First-principles data

Compound & System & Functional & Remark & Bader charge of O (ground state) [e] & Bader charge of O (with the core hole, counting its charge) [e] \\
\hline
hydroxylated wz-ZnO(0001) (5.6 μ-OH nm⁻²) & surface O atom (bonded to H and Zn, and to C of the adsorbate; donating an H bond to O; 0.7 Å above the adsorbate-free surface's top heavy atom) beside intact adsorbed C2H4, adsorbed at a surface density of 0.92 × 10¹⁴ per cm² & r2SCAN on r2SCAN+rVV10 geometries & the slab has an unscreened polarization field; a bond of the surface opens & -1.24 & -0.75 \\
OH-terminated α-cristobalite SiO$_{2}$(101) bearing 4.9 single Si–OH groups per square nanometer & surface O atom (bonded to H and Si, and to Hf of the adsorbate; donating an H bond to O; level with the adsorbate-free surface's top heavy atom) beside the adsorbed product of the step O-HfCl3* + H → O-HfCl2* + HCl (earlier: HfCl4 binds at O-H and loses Cl as HCl), adsorbed at a surface density of 0.61 × 10¹⁴ per cm² & r2SCAN on r2SCAN+rVV10 geometries & the product may have lower forms & -1.50 & -1.10 \\